Sc5Co4In (P4/mmm); SevenNet-l3i5 (machine-learned potential); cell volume per atom 16.8 Å^3/atom
intermetallic Mo2PtCo5 (Amm2, no. 38); MACE-MPA-0 (machine-learned potential); Hill shear modulus 125.9 GPa; Hill Young's modulus EH 323.0 GPa; Poisson's ratio (Hill) 0.283; longitudinal wave velocity of the polycrystalline aggregate 6.019 km s⁻¹; transverse sound velocity vt of the polycrystalline aggregate 3.310 km s⁻¹; θD^el 475.6 K
In2ScBN4 (R3m, no. 160); SG4; harmonic mean of the directional hole effective masses 0.582 m0
Ge2Al2S5 (P-3m1), on the lattice of Ge2Ga2S5; OFR2; calculated band-gap energy 0.00 eV